## interstitial N₂ molecule in InGaZnO₄ (amorphous), averaged over void-adjacent sites
HISS results
remark: a learned potential made the glass; not checked against measurements; a lower hop is often missed; one hop doesn't show how mobile it is
lowest single-hop barrier (charge 0, N2 moves to another place): 1.76 eV

## H_i in a-In-Al-O (In:Al = 2:1), mean of the values at the individual sites
HSE06 results
remark: a learned potential made the glass; not checked against measurements
lowest single-hop barrier (charge +1, the proton moves to another O): 0.69 eV

## H_i in a-In-Ta-O (In:Ta = 5:1), N = 3 sites, environment 1 In + 1 Ta, mean
HSE06 results
remark: a learned potential made the glass; not checked against measurements; in r2SCAN it would probably ionise first at most sites
lowest single-hop barrier (charge -1, H moves among the metals): 0.99 eV